We ran Eliashberg theory (on r2SCAN's linear response, with PBEsol's spin-orbit correction) on ordered Ta0.5Nb2.5Sn (P-4m2) (spin-orbit: if heavy) and found that its coherence length ξ of the defect-free superconductor from r2SCAN, with any correction for spin-orbit interaction is 6 nm, its superconducting gap variation across the Fermi surface (r2SCAN, SOC-corrected where applicable) is 37 % and its λep⟨(ħω)²⟩ in r²SCAN, including any correction for spin–orbit coupling is 387 meV².
We ran Eliashberg theory (on r2SCAN's linear response, with PBEsol's spin-orbit correction) on WMoN (P-42_1m) (spin-orbit: if heavy) and found that its coherence length ξ of the defect-free superconductor from r2SCAN, with any correction for spin-orbit interaction is 1034 nm and its λep⟨(ħω)²⟩ in r²SCAN, including any correction for spin–orbit coupling is 424 meV².